Task: estimate the r2SCAN, from the optical spectrum result for YHg₃ in P6₃/mmc, No. 194.
Answer: Drude plasma frequency 5.18 eV

Q: What does r2SCAN+rVV10 give for Li₁₁Ge₂Si₂ in C2/m, No. 12?
A: The magnetization M is 0.00 μB per atom.

Q: What does GGA-PBEsol give for MgCuGe in P4/nmm?
A: The ρ_ph(300 K) along the most conductive axis is 7.39 μΩ-cm, the resistivity anisotropy ρ_max/ρ_min is 1.67, the phonon-limited electrical resistivity at 77 K from the Ziman formula is 1.33 μΩ-cm, the temperature coefficient of the phonon-limited resistivity at room temperature is 0.36 % per K, the electron momentum relaxation time at room temperature (Drude model) is 15.7 fs and the unscreened plasma energy ħω_p calculated with the PBEsol functional is 6.04 eV.

Task: estimate the r2SCAN+rVV10 result for Na₃BP₂ in P2₁/c, No. 14.
Answer: magnetization M 0.00 μB per atom

Task: estimate the r2SCAN+rVV10 result for MgNbC₂O₅ in P1̄, No. 2.
Answer: lowest optical phonon frequency 91 1/cm, top of the phonon spectrum at Γ with the LO–TO correction applied 1839 1/cm, total bandwidth of hyperbolic dispersion 697 1/cm and lowest IR-active phonon frequency 91 1/cm

Q: What does r²SCAN give for SrLaNi₃CuP₄ in Pmm2, No. 25?
A: The atomic volume is 15.7 Å3/atom.

Task: estimate the r²SCAN result for NaScF₄ in P4/nbm, No. 125.
Answer: magnetization M 0.00 μB per atom

Q: What does r²SCAN give for ScPd5Al2 in I4/mmm?
A: The atomic volume is 14.9 Å3/atom.

Q: What does r²SCAN give for Au₂Pb₃Bi in P4̄m2, No. 115?
A: The ΔE_f is -0.04 eV per atom.

Q: What does r2SCAN, from the Fermi surface give for HfNbB4 in Immm?
A: The average plasma frequency is 6.63 eV.

Q: What does r2SCAN+rVV10 give for AcAsTe₃S in P4/nmm, No. 129?
A: The atomic volume is 28.9 Å3/atom.

Q: What does r²SCAN give for Pd2TeCl2 in Ibam?
A: The optical permittivity ε_opt is 8.70.